hydroxylated α-quartz SiO2(0001) (9.7 geminal silanols/nm²), ordered monolayer of the aminosilane C15H35NOSi (O-H* + R-SiMe2(NMe2) → O-SiMe2R* + HNMe2, R = 11-hydroxyundecyl), molecules packed at 1.95 per nm², 2 to a cell | rev-vdW-DF2 | number of gauche defects in the tails: 0 per cell | average number of molecule–surface bonds: 1 per molecule | mean bonding distance between silicon in the molecule and oxygen in the surface: 1.70 angstrom
bare Cu(111), ordered monolayer of the alcohol C4H10O (R-OH → RO* + ½ H2, R = butyl), 4.55 molecules per nm², 1 per cell | rev-vdW-DF2 | number of gauche defects in the tails: 0 per cell | average number of molecule–surface bonds: 3 per molecule | mean bonding distance between oxygen in the molecule and copper in the surface: 2.04 angstrom
bare monoclinic HfO2(001), ordered monolayer of the phosphonic acid C8H19O3P (R-PO(OH)2 → RPO3H* + H*, R = octyl, H* on a surface anion), 2.53 molecules per nm², 2 per cell | rev-vdW-DF2 (remark: protons moved, so the layer isn't quite the equation's product; includes a rearrangement of the surface) | number of gauche defects in the tails: 0 per cell | average number of molecule–surface bonds: 4 per molecule | mean bonding distance between oxygen in the molecule and hafnium in the surface: 2.25 angstrom
Ru(0001) (clean surface), ordered monolayer of the alcohol C18H38O (R-OH → RO* + ½ H2, R = octadecyl), molecules packed at 3.97 per nm², 1 to a cell | rev-vdW-DF2 | number of gauche defects in the tails: 0 per cell | average number of molecule–surface bonds: 3 per molecule | mean bonding distance between oxygen in the molecule and ruthenium in the surface: 2.18 angstrom
pristine (101) face of TiO2 in the anatase structure, ordered monolayer of the carboxylic acid C19H38O2 (R-COOH → RCOO* + H*, R = octadecyl, H* on a surface anion), molecules packed at 2.58 per nm², 1 to a cell | rev-vdW-DF2 | number of gauche defects in the tails: 0 per cell | average number of molecule–surface bonds: 2 per molecule | mean bonding distance between oxygen in the molecule and titanium in the surface: 2.08 angstrom
Ta(110) (clean surface), ordered monolayer of the carboxylic acid C19H38O2 (R-COOH → RCOO* + ½ H2, R = octadecyl), molecules packed at 3.72 per nm², 2 to a cell | rev-vdW-DF2 (remark: a carboxylate has bent over, and binds through its carbon too) | number of gauche defects in the tails: 0 per cell | average number of molecule–surface bonds: 5.5 per molecule | mean bonding distance between oxygen in the molecule and tantalum in the surface: 2.22 angstrom | mean bonding distance between carbon in the molecule and tantalum in the surface: 2.51 angstrom
Co(0001) (clean surface), ordered monolayer of the amine C12H27N (R-NH2 → RNH2*, R = dodecyl), molecules packed at 3.81 per nm², 1 to a cell | rev-vdW-DF2 | number of gauche defects in the tails: 0 per cell | average number of molecule–surface bonds: 1 per molecule | bond length between the molecule's anchoring N atom and the substrate Co: 2.12 angstrom
adsorbate-free TiN(100), ordered monolayer of the phosphonic acid C8H19O3P (R-PO(OH)2 → RPO3H* + ½ H2, R = octyl), molecules packed at 3.2 per nm², 2 to a cell | rev-vdW-DF2 | number of gauche defects in the tails: 0 per cell | average number of molecule–surface bonds: 2 per molecule | mean bonding distance between oxygen in the molecule and titanium in the surface: 2.09 angstrom
bare monoclinic ZrO2(-111) substrate, ordered monolayer of the sulfonic acid C18H38O3S (R-SO3H → RSO3* + H*, R = octadecyl, H* on a surface anion), molecules packed at 4.51 per nm², 2 to a cell | rev-vdW-DF2 | number of gauche defects in the tails: 0 per cell | average number of molecule–surface bonds: 1.5 per molecule | mean bonding distance between oxygen in the molecule and zirconium in the surface: 2.21 angstrom
pristine α-Al2O3(0001), ordered monolayer of the thiol C11H22S (R-SH → RS* + H*, R = undec-10-enyl, H* on a surface anion), molecules packed at 3.41 per nm², 2 to a cell | rev-vdW-DF2 | number of gauche defects in the tails: 0 per cell | average number of molecule–surface bonds: 1 per molecule | mean bonding distance between sulfur in the molecule and aluminum in the surface: 2.21 angstrom
Pt(111) (clean surface), ordered monolayer of the thiol C12H26S (R-SH → RS* + ½ H2, R = dodecyl), molecules packed at 3.75 per nm², 1 to a cell | rev-vdW-DF2 | number of gauche defects in the tails: 0 per cell | average number of molecule–surface bonds: 3 per molecule | mean bonding distance between sulfur in the molecule and platinum in the surface: 2.51 angstrom
W(110) (clean surface), ordered monolayer of the sulfonic acid C10H5F17O3S (R-SO3H → RSO3* + ½ H2, R = 1H,1H,2H,2H-perfluorodecyl), molecules packed at 2.36 per nm², 1 to a cell | rev-vdW-DF2 | number of gauche defects in the tails: 0 per cell | average number of molecule–surface bonds: 3 per molecule | mean bonding distance between oxygen in the molecule and tungsten in the surface: 2.24 angstrom
Mo(110) (clean surface), ordered monolayer of the phosphonic acid C18H39O3P (R-PO(OH)2 → RPO3H* + ½ H2, R = octadecyl), molecules packed at 4.09 per nm², 2 to a cell | rev-vdW-DF2 | number of gauche defects in the tails: 0 per cell | average number of molecule–surface bonds: 3.5 per molecule | mean bonding distance between oxygen in the molecule and molybdenum in the surface: 2.33 angstrom
bare monoclinic WO3(001) substrate, ordered monolayer of the thiol C6H5F9S (R-SH → RS* + H*, R = 1H,1H,2H,2H-perfluorohexyl, H* on a surface anion), molecules packed at 3.69 per nm², 2 to a cell | rev-vdW-DF2 (remark: protons moved, so the layer isn't quite the equation's product) | number of gauche defects in the tails: 0 per cell | average number of molecule–surface bonds: 1 per molecule | mean bonding distance between sulfur in the molecule and tungsten in the surface: 2.84 angstrom
bare Au(111), ordered monolayer of the thiol C4H10S (R-SH → RS* + ½ H2, R = butyl), 3.92 molecules per nm², 2 per cell | rev-vdW-DF2 (remark: without the metal adatoms that real thiolates bind; without the herringbone reconstruction) | number of gauche defects in the tails: 0 per cell | average number of molecule–surface bonds: 2 per molecule | mean bonding distance between sulfur in the molecule and gold in the surface: 2.48 angstrom
bare wurtzite ZnO(10-10), ordered monolayer of the thiol C10H5F17S (R-SH → RS* + H*, R = 1H,1H,2H,2H-perfluorodecyl, H* on a surface anion), molecules packed at 2.39 per nm², 2 to a cell | rev-vdW-DF2 | number of gauche defects in the tails: 0 per cell | average number of molecule–surface bonds: 2 per molecule | mean bonding distance between sulfur in the molecule and zinc in the surface: 2.41 angstrom
H-terminated Si(111) (one H per surface Si atom), ordered monolayer of the alkyne C20H38 (Si-H* + R-C≡CH → Si-CH=CHR*, R = octadecyl), molecules packed at 3.13 per nm², 2 to a cell | rev-vdW-DF2 | number of gauche defects in the tails: 0 per cell | average number of molecule–surface bonds: 1 per molecule | mean bonding distance between carbon in the molecule and silicon in the surface: 1.87 angstrom
β-Si3N4(0001) surface with 6.0 OH/nm² and 6.0 NH/nm², ordered monolayer of the aminosilane C16H37NSi (O-H* + R-SiMe2(NMe2) → O-SiMe2R* + HNMe2, R = dodecyl), molecules packed at 2 per nm², 1 to a cell | rev-vdW-DF2 | number of gauche defects in the tails: 0 per cell | average number of molecule–surface bonds: 1 per molecule | bond length between the molecule's anchoring Si atom and the substrate O: 1.69 angstrom
adsorbate-free Cu2O(111), ordered monolayer of the phosphonic acid C12H24F3O3P (R-PO(OH)2 → RPO3H* + H*, R = 12,12,12-trifluorododecyl, H* on a surface anion), molecules packed at 2.15 per nm², 2 to a cell | rev-vdW-DF2 (remark: a non-stoichiometric surface may be more stable; a proton has passed between the heads, so the equation gives their average form; includes a rearrangement of the surface) | number of gauche defects in the tails: 0 per cell | average number of molecule–surface bonds: 2 per molecule | mean bonding distance between oxygen in the molecule and copper in the surface: 1.94 angstrom